DFT results

Q: What does r2SCAN on r2SCAN+rVV10 geometries give for a surface Zn atom (bonded to 3 O, and to O of the adsorbate; level with the adsorbate-free surface's top heavy atom) beside intact adsorbed MoO2Cl2 on pristine (10-10)-oriented slab of wurtzite-phase ZnO (adsorbate coverage of 0.75 per nm²) (remark: partly dissociated, with a bond stretched by over 18%; at best metastable, as a reacted form is lower)?
A: The ground-state Bader charge of Zn is 1.31 e and the Bader charge on Zn in the core-hole state, including the charge of the hole is 1.90 e.